{"formula": "O at the Σ3 (111)[1-10] STGB of W (bcc)", "case": "1.44 solute atoms per nm²", "xc": "DFT-r2SCAN", "remark": "this method missed its lab check", "segregation energy from its most stable site in bulk W (negative if bound) (most stable site) [eV]": -3.36}